According to ωB97X-D3(BJ), the gas-phase protonolysis of the In–Cp bond in CpIn by CH3OH, giving In(CH3O) + CpH has a In-C distance (reacting bond in the first reactant) of 2.59 Å, a In-C Mayer bond order (reacting bond in the first reactant) of 1.35, a Hirshfeld charge on the In in the first reactant of 0.23 e, a H-O distance (reacting bond in the second reactant) of 0.96 Å and a H-O Mayer bond order (reacting bond in the second reactant) of 0.98. According to ωB97X-D3(BJ), gas-phase ligand exchange between In(CH3)3 and SiF4 to form In(CH3)2F and SiF3CH3 has a In-C distance (reacting bond in the first reactant) of 2.15 Å, a In-C Mayer bond order (reacting bond in the first reactant) of 1.03, a Hirshfeld charge on the In in the first reactant of 0.60 e, a Si-F distance (reacting bond in the second reactant) of 1.57 Å, a Si-F Mayer bond order (reacting bond in the second reactant) of 1.20 and a Hirshfeld charge on the Si in the second reactant of 0.69 e. At the ωB97X-D3(BJ) level, gaseous InMe2(iPr-amd) (name: (N,N'-diisopropylacetamidinato)dimethylindium) shows a In-C distance (center to ligand) of 2.145 Å, a In-N distance (center to ligand) of 2.217 Å, a C-In-C angle of 131 degrees, a C-In-N angle of 111 degrees and a N-In-N angle of 60 degrees.